DFT results

Formula & Space group & Theory & Energy separation between the highest and second-highest valence bands at the VBM k-point [eV] \\
\hline
Bi2O3 & Pccn & a calculation of effective masses (r²SCAN on HSE06's structure, without spin-orbit coupling) & 0.22 \\
rutile HfO2 & P42/mnm & a calculation of effective masses (r²SCAN on HSE06's structure, without spin-orbit coupling) & 0.40 \\
Na2SeO4 & Cmcm & a calculation of effective masses (r²SCAN on HSE06's structure, without spin-orbit coupling) & 0.34 \\
argutite (GeO2) & - & a calculation of effective masses (r²SCAN on HSE06's structure, without spin-orbit coupling) & 0.82 \\
LiGaO2 & I-42d & a calculation of effective masses (r²SCAN on HSE06's structure, without spin-orbit coupling) & 0.00 \\
AlHTe & Pbca & a calculation of effective masses (r²SCAN on HSE06+D3's structure, without spin-orbit coupling) & 0.36 \\